Simulation summary

Crystal & Space group & Theory & Remark & Mixing enthalpy with respect to P213 SnO and P213 GeO [meV/atom] \\
\hline
Sn₃GeO₄ & #146 & SCAN0 & doubtful: it includes the strain energy of another functional's geometry & -4.535 \\